Calculated properties

According to MGGAC, CdGeNa2Se4 (I-42m, no. 121) has an electron effective mass m* of 0.44 m_0.

According to optB88-vdW, ClIO2PbSrZn (Cm, no. 8) has an electron effective mass m* of 0.80 m_0.

At the mBEEF level, CaSnTe2 (R-3m) shows an electron effective mass m* of 0.24 m_0.

At the TASK level, AgBa2FO2 (R-3m, no. 166) (remark: doubtful) shows an electron effective mass m* of 1.19 m_0.